crystal  system  functional  remark  isotropic hyperfine interaction with the indium-115 nucleus [MHz]  smallest-magnitude principal value of the ¹¹⁵In hyperfine tensor [MHz]  ¹¹⁵In hyperfine interaction along the principal axis of second-strongest coupling [MHz]  principal ¹¹⁵In hyperfine coupling constant of greatest magnitude [MHz]
amorphous InGaZnO4  In atom (neighbours O at 2.05, 2.12, 2.16, 2.29 and 2.44 Å; nearest metal Ga at 2.98 Å; 2.03 Å from the defect) with the most spin in its sphere at an O vacancy (charge +1; the missing O was bonded to 2 In and 2 Ga; nearest metals In at 2.0 Å, Ga at 2.1 Å, Ga at 2.3 Å, In at 2.6 Å and Zn at 2.9 Å)  LAK on r²SCAN geometries  not checked against measurements; a learned potential made the glass; it may ionize in a larger cell; the isotropic part lacks core polarization; this form is never the stable one in HSE06  1762  1703  1706  1877